Simulation summary

When N/Ti-terminated TiN(100) with adsorbed CHCHCHCHCHC is calculated with rev-vdW-DF2, the shortest C–N bond length between adsorbate and surface is 1.40 Å, the shortest C–Ti bond length between adsorbate and surface is 2.09 Å, the shortest H–Ti bond length between adsorbate and surface is 2.14 Å and the longest carbon-carbon bond length in the adsorbate is 1.44 Å. When a vacancy of C next to interstitial H in 4H-SiC (P63mc) (4H polytype, charge 0, spin 1/2, on the quasi-cubic site of C, about Cs symmetry, nucleus: Si with 4 C at 1.88 to 1.91 Å, 6.25 Å from the atom with the most spin) is calculated with PBEsol on HSE06 geometries (remark: the isotropic part lacks core polarization), the ²⁹Si isotropic hf coupling (Axx + Ayy + Azz)/3 is -16.0 MHz and the ²⁹Si anisotropic HFCC A_aniso (A∥ = A_iso + 2A_aniso) is -1.99 MHz. When a potassium atom occupying a gallium lattice site (KGa) in hexagonal gallium nitride (charge state -2, free-carrier scattering neglected, defect concentration 1 × 10²⁰ cm⁻³) is calculated with r2SCAN + T-matrix and Boltzmann transport (remark: this method missed its lab check on dopants that give free carriers; the defect's scattering is probably a little low), the average inverse relaxation time for phonon-defect scattering at 1 THz (force-constant change ΔK only) is 0.35 ns⁻¹, the average inverse relaxation time for phonon-defect scattering at 1.5 THz (force-constant change ΔK only) is 2.3 ns⁻¹, the average inverse relaxation time for phonon-defect scattering at 2 THz (force-constant change ΔK only) is 17 ns⁻¹, the average inverse relaxation time for phonon-defect scattering at 3 THz (force-constant change ΔK only) is 150 ns⁻¹, the average inverse relaxation time for phonon-defect scattering at 4 THz (force-constant change ΔK only) is 79 ns⁻¹ and the average inverse relaxation time for phonon-defect scattering at 6 THz (force-constant change ΔK only) is 73 ns⁻¹. We ran PBEsol on HSE06 geometries on O on N's site next to a vacancy of N in β-Si3N4 (P63/m) (charge -1, spin 1/2, on the N site with 3 Si at a mean 1.73 Å and the N site with 3 Si at a mean 1.74 Å, about Cs symmetry, nucleus: N with 3 Si at 1.72 to 1.90 Å, 1.9 Å from the atom with the most spin, mean of 2 alike) and found that its ¹⁴N isotropic hyperfine coupling constant is 2.94 MHz, its axial part b of the ¹⁴N hyperfine interaction (A∥ = a_iso + 2b) is 1.80 MHz, its CQ(¹⁴N) is -2.12 MHz and its spin density integrated over the atom's Voronoi cell is 0.044 electrons. We ran HSE06 on r2SCAN geometries on a Ga atom (bonded to 4 O; 3.62 Å from the defect) at an O vacancy (charge +2; the missing O was bonded to 3 In and 1 Ga; nearest metals In at 2.0 Å, Ga at 2.2 Å, In at 2.4 Å, In at 2.8 Å and Zn at 3.5 Å) in low-density non-crystalline InGaZnO4 (mass density 4.75 g/cm³) (remark: such values missed their lab check; a learned potential made the glass; the sign means little, as η is near 1) and found that its ⁷¹Ga QCC (C_Q) is -26.3 MHz. We ran LAK on r2SCAN geometries on a Zn atom (bonded to 4 O; 3.58 Å from the defect) at interstitial H (charge -1; as a hydroxyl; nearest metals Ga at 2.5 Å, Ga at 2.6 Å, Ga at 2.6 Å, In at 2.7 Å and Ga at 3.4 Å) in amorphous In-Ga-Zn oxide (In:Ga:Zn = 1:2:1) (remark: such values missed their lab check; a learned potential made the glass; metals trap two of the electrons, and in HSE06 such forms are almost never as stable as charge +1; includes a lasting rearrangement of the glass) and found that its ⁶⁷Zn NQCC (C_Q) is 18.3 MHz. When the gas-phase ion-pair formation e⁻ + PtF → Pt⁺ + F⁻ + e⁻ is calculated with r2SCAN-D4//ωB97X-D3(BJ) (remark: not checked against measurements; includes a large, rough spin-orbit shift), the thermodynamic threshold energy at 0 K is 9.51 eV. We ran B2GP-PLYP-D3(BJ)//ωB97X-D3(BJ) on the gas-phase dissociation SiF3(OMe) → SiF2(OMe) + F (remark: not checked against measurements) and found that its 0 K bond dissociation energy is 6.97 eV. We ran LDA on perovskite SrTiO3 with 1 Mg for Ti and 2 Nb for Ti in 4 formula units (lowest arrangement found, stress-free, space group P1, pseudocubic axes a ≤ b ≤ c) (remark: not checked against measurements; functionals disagree on how polar it is; omits the quantum motion that keeps real SrTiO3 non-polar; includes local shifts around the defects) and found that its polar displacement parallel to a averaged over titanium sites is 0.001 Å, its mean Ti polar displacement along the b axis is 0.038 Å and its c component of the average Ti polar displacement is 0.023 Å. When interstitial N2 in a-InGaZnO with In:Ga:Zn = 1:3:2 (charge state 0, molecular N2, neither N atom bonded to a metal) is calculated with r2SCAN (remark: a learned potential made the glass), the distance between the two bonded nitrogen atoms is 1.094 Å, the highest harmonic vibrational frequency of the defect atoms (host fixed) is 2390 cm⁻¹ and the average Bader charge of those N atoms is -0.04 e. When gaseous OsOCl4⁻ (doublet, anion of: tetrachlorooxoosmium) is calculated with ωB97X-D3(BJ), the minimum stockholder (Hirshfeld) spin population at an individual Cl atom is 0.00 and the most positive spin population of an individual chlorine atom from Hirshfeld analysis is 0.04. We ran ωB97X-D3(BJ) on the first-order saddle point on the gas-phase ligand-exchange pathway from Ir(CH2CHCH2)(CO)3 + SiH2Cl2 to IrCl(CO)3 + SiH2ClCH2CHCH2 (on the singlet surface) and found that its interatomic distance R(Ir-C) of the cleaving bond is 2.30 Å, its Mayer bond index of the breaking Ir···C bond is 0.92, its interatomic distance R(Si-Cl) of the cleaving bond is 2.38 Å, its Mayer bond index of the breaking Si···Cl bond is 0.67, its length of the forming Ir–Cl bond is 3.26 Å and its Mayer bond order between the bond-forming Ir and Cl atoms is 0.17. When the loss of one H atom from adsorbed CH2C(NH)NH2 to the Ni/Si-terminated NiSi(111) surface, leaving CH2C(N)NH2* and H* is calculated with harmonic transition-state theory on RPBE//rev-vdW-DF2, the log10 of the forward rate coefficient in s⁻¹ at 200 °C is 2.8, the log10 of the forward rate coefficient in s⁻¹ at 300 °C is 4.6, the log10 of the forward rate coefficient in s⁻¹ at 400 °C is 5.9 and the log₁₀(k_−1/s⁻¹), reverse step, per site with θ = 1 for each reacting adsorbate, T = 300 °C is 0.2. When the reaction GeF3I(g) + e⁻ → I⁺(g) + GeF3⁻(g) + e⁻ is calculated with ωB97M-V//ωB97X-D3(BJ) (remark: not checked against measurements), the thermodynamic threshold energy at 0 K is 9.14 eV. When polar orthorhombic (Pca21) Hf0.5Zr0.5O2 with Ca on 6.25% of the cation sites and Nb on 12.5% of the cation sites (no applied stress, random alloy modelled by one Hf13Zr13Nb4Ca2O64 SQS, single-domain, axis convention: 1 the longest axis, 3 parallel to P on the fluorite-referenced branch) is calculated with r2SCAN+rVV10 (remark: not checked against measurements), the stiffness coefficient C44 is 85 GPa, the stiffness coefficient C55 is 85 GPa and the stiffness coefficient C66 is 123 GPa. When the etch step (*Si)2SiF2 + HCl(g) → (*Si)SiClF2 + *SiH (HCl breaking the Si-Si back bond; once the site has reacted with 1 F2) on Si(111), with one F on each top Si atom (1.15 nm² cell) is calculated with r2SCAN+rVV10 (remark: not checked against measurements; an adsorbed atom starts beneath the surface), the initial-state adsorption energy Ead (negative for binding) is -0.16 eV. We ran PBEsol on a zirconium vacancy (VZr) in rocksalt zirconium nitride (remark: not checked against measurements) and found that its one third of the trace of the isotropic elastic dipole tensor, Tr(P)/3 (positive if the defect expands the lattice) is -5.1 eV. When antipolar Pbca-HfO2 with 6.25% of the host cations replaced by magnesium and 3.12% of the oxygen sites left vacant to compensate (fully relaxed, single Hf30Mg2O62 SQS) is calculated with LDA (remark: not checked against measurements), the shortest edge length of the pseudo-cubic unit cell is 4.952 Å, the median of the three pseudocubic lattice parameters is 5.014 Å and the largest of the three pseudocubic cell lengths is 5.150 Å. When the HF + GaCl2(SbH2)(H2O) reaction yielding GaFCl2(H2O) + SbH3 in water (un-ionized molecules at 1 M in pure water, without explicit solvation) is calculated with DLPNO-CCSD(T)/CBS//B3LYP-D4 plus ωB97M-V/SMD solvation (remark: checked against only a few measurements; the continuum hydrates HF too weakly), the reaction Gibbs energy ΔrG at 25 °C is -19.6 kJ/mol. We ran CCSD(T)//PBE0-D3(BJ) on the gas-phase reaction NiMe2(tmeda) → NiMe2 + tmeda (tmeda: tetramethylethylenediamine) (remark: not checked against measurements; a ground state's spin is unsure; a large T1 diagnostic) and found that its bond dissociation enthalpy at 298 K is 252.6 kJ/mol. When the vacancy–carbon complex (VO–CO) in monoclinic hafnium oxide (P21/c) (in the lowest-lying minimum on its diffusion path) is calculated with r2SCAN (remark: not checked against measurements), the defect relaxation volume for q = 0 is 5.4 Å³. When N at the Σ3 (110) twist grain boundary in bcc Mo (interstitial, 4.75 solute atoms per nm²) is calculated with PBEsol + Landauer transport (remark: the same calculation in r2SCAN missed its lab check on pure metals' clean boundaries; may not be converged), the added area-specific resistance vs. the undoped boundary is 0.149 fΩ m², the resistance–area product (RA) is 0.890 fΩ m², the average reflection probability R is 51.6 % and the Landauer conductance per unit area is 0.5797 ×10¹⁵ S/m². When the gas-phase ion-pair formation e⁻ + GaMe(NH2) → Ga(NH2)⁺ + CH3⁻ + e⁻ is calculated with CCSD(T)//ωB97X-D3(BJ) (remark: not checked against measurements), the thermodynamic threshold energy at 0 K is 9.62 eV. When the gas-phase dissociation InEt3⁺ → InEt2 + C2H5⁺ is calculated with ωB97M-V//ωB97X-D3(BJ) (remark: not checked against measurements), the energy change on dissociation at 0 K is 3.03 eV.